Simulation summary

Calculations on FeCo2Pb (Fm-3m) (on the lattice of FeCo2Ge) with TM yield a density of states N(E) averaged over approximately E_F ± 0.2 eV of 1.226 states/eV per atom, a ⟨v_F⟩ of 2.066 10⁵ m/s, a spin polarisation in the vicinity of the Fermi level of -72.49 % and a maximum atom-resolved spin moment of 2.745 μ_B.